Computed values

According to PET-OMat-S (machine-learned potential), tetragonal PtFe5Mn2 (P4mm) has a lowest ω_opt(Γ) (< 0 if imaginary) of 76.80 cm-1.

According to OFR2, rhombohedral AgCO3 (R-3c) (+1% biaxial strain parallel to (0001)) has a density of states within about 0.2 eV of the Fermi energy of 0.492 states/eV per atom, a strain energy per atom of 0.738 meV/atom and a ⟨σ∥⟩ (tension positive) of 1.208 GPa.

At the hybrid DFT (HSE06) level, orthorhombic AlGa5N6 (Pmm2) shows a calculated minimum vertical band gap of 3.321 eV.

According to PBE0, rhombohedral CdPb3Se4 (R-3m) has a calculated E_gap of 1.36 eV.